Calculated properties

With r2SCAN+rVV10, we obtain for a Si atom (bonded to 4 Cl, and to Ta of the surface) of intact adsorbed SiCl4 on TaN(100) (cubic, clean, distorted) (adsorbed at an areal density of 0.65/nm²) (remark: the thin slab distorts; the surface is metastable, as it has a lower form; partly dissociated, with a bond stretched by over 18%; at best metastable, as a reacted form is lower) a shortest bond length Si-Cl of 2.07 Å, a longest bond length Si-Cl of 2.50 Å, a bond length Si-Ta (to the surface) of 2.80 Å and a height above the adsorbate-free surface's top heavy atom of 1.9 Å.